First-principles data

HSE06 run on ordered GaP0.25As0.625Sb0.125 (Pm, #6), Zn_{Ga} center (site 5 of 8), 1 in every 16 substituted (remark: doubtful: it includes the strain energy of another functional's geometry) finished: energy of substitution = 0.8 eV
PBEsol run on BaAlGaO4 (P63, #173) finished: average electron effective mass = 0.41 m_e